Calculated properties

When N substituting for O (site 4 of 5) in LiHFeAsO5 (P-1) (1 in 20) is calculated with r²SCAN (remark: not the ground state), the unit-cell parameter a is 5.275 Å, the unit-cell edge length b is 5.453 Å, the unit-cell edge length c is 7.404 Å and the lattice volume change on a per-atom basis is -0.587 %.